{"formula": "orthorhombic magnesium tetraboride", "sg": "Pnma", "case": "iron replacing boron (6-fold site), 1/32 substitution", "xc": "DFT-r2SCAN", "M_tot per cell [μ_B]": 1, "highest spin magnetic moment among all atomic sites [μ_B]": 0.620}
{"formula": "alpha-Si3N4", "sg": "P31c", "case": "In substituting for Si (site 2 of 2), 1 in 12", "xc": "DD-RSH-CAM", "M_tot per cell [μ_B]": 1, "highest spin magnetic moment among all atomic sites [μ_B]": 0.271}
{"formula": "rhombohedral ZrGe2N4", "sg": "R3m", "case": "iron replacing germanium (3-fold site), 1/8 substitution", "xc": "HLE17", "M_tot per cell [μ_B]": 4, "highest spin magnetic moment among all atomic sites [μ_B]": 3.430}
{"formula": "trigonal Pt3VSe5Te3", "sg": "P3m1", "case": "indium replacing platinum (site 3 of 3), 1/9 substitution", "xc": "HSE12", "M_tot per cell [μ_B]": 4.133, "highest spin magnetic moment among all atomic sites [μ_B]": 1.963}
{"formula": "Mg2Cd2ZnTe5", "sg": "I-4m2", "case": "In substituting for Cd, 25% In", "xc": "DFT-r2SCAN", "remark": "doubtful: the moment doesn't fit the electron count, so bands are partly filled on this k-mesh", "M_tot per cell [μ_B]": 0.750, "highest spin magnetic moment among all atomic sites [μ_B]": 0.185}
{"formula": "ZnWO4", "sg": "P2/c", "case": "Mo substituting for Zn, 1 in 4", "xc": "r2SCAN+rVV10", "M_tot per cell [μ_B]": 4, "highest spin magnetic moment among all atomic sites [μ_B]": 1.834}
{"formula": "Fe", "sg": "Fm-3m", "xc": "HISS", "remark": "doubtful", "M_tot per cell [μ_B]": 77.6}
{"formula": "orthorhombic CZGeS", "case": "cobalt replacing copper, x_Co = 25%", "xc": "DFT-r2SCAN", "M_tot per cell [μ_B]": 2, "highest spin magnetic moment among all atomic sites [μ_B]": 1.808}
{"formula": "rhombohedral La2MgSiO6", "sg": "R-3", "case": "gallium replacing silicon, 1/4 substitution", "xc": "r2SCAN+rVV10", "M_tot per cell [μ_B]": 0.967, "highest spin magnetic moment among all atomic sites [μ_B]": 0.047}
{"formula": "TiCrC", "sg": "P-62m", "case": "Ge substituting for C (9-fold site), 1 in 9", "xc": "DFT-HSE06", "remark": "doubtful", "M_tot per cell [μ_B]": 11.34, "highest spin magnetic moment among all atomic sites [μ_B]": 1.931}
{"formula": "tetragonal MnSrBaO4", "sg": "I4mm", "case": "lead replacing strontium, 1/4 substitution", "xc": "DFT-r2SCAN", "M_tot per cell [μ_B]": 0.000, "highest spin magnetic moment among all atomic sites [μ_B]": 2.576}
{"formula": "CsBeBr3", "sg": "C2/m", "case": "Se substituting for Br (5-fold site), 1 in 24", "xc": "DFT-PBEsol", "M_tot per cell [μ_B]": 1, "highest spin magnetic moment among all atomic sites [μ_B]": 0.407}
{"formula": "rhombohedral Ta2Ba3O8", "sg": "R-3m", "case": "tungsten replacing tantalum, 1/4 substitution", "xc": "DFT-PBEsol", "M_tot per cell [μ_B]": 0.927, "highest spin magnetic moment among all atomic sites [μ_B]": 0.330}
{"formula": "monoclinic Ca6Ge2O", "sg": "P21/c", "case": "neutral nitrogen interstitial, calculated in a cell of 36 atoms", "xc": "r2SCAN+rVV10", "M_tot per cell [μ_B]": 1, "highest spin magnetic moment among all atomic sites [μ_B]": 0.022}
{"formula": "monoclinic ZnSn3Mg2O6", "sg": "Pm", "case": "neutral magnesium-site vacancy (site 1 of 2), calculated in a cell of 24 atoms", "xc": "r2SCAN+D3(BJ)", "remark": "doubtful: the moment doesn't fit the electron count, so bands are partly filled on this k-mesh", "M_tot per cell [μ_B]": 1.25, "highest spin magnetic moment among all atomic sites [μ_B]": 0.175}
{"formula": "γ-dinickel orthosilicate", "case": "platinum replacing nickel, 1/8 substitution", "xc": "PBEsol+U", "M_tot per cell [μ_B]": 14, "highest spin magnetic moment among all atomic sites [μ_B]": 1.807}